First-principles data

rVV10 predicts that monoclinic ZrTiBr₈ [P2, monoclinic] has an enthalpy of formation of -1.59 eV per atom.
mBEEF predicts that monoclinic Sc₂InAlN₄ [Cm, monoclinic] has an electron effective mass m* of 0.54 mₑ.